First-principles data

rev-vdW-DF2 predicts that Zn(C2H5)2 adsorbed on Ir(111) precovered with 2.5 Me-amd per nm² (1.61 nm² cell, Me-amd: N,N'-dimethylacetamidinate) (remark: an adsorbed state may be short-lived) has a shortest bond from adsorbate Zn to surface Ir of 2.55 Å, a longest Zn-C bond length within the adsorbate of 2.06 Å and a C-C bond length within the adsorbate of 1.52 Å.